According to revPBE, ScAl5N6 [R32] has an atomic volume of 10.7 Å3/atom.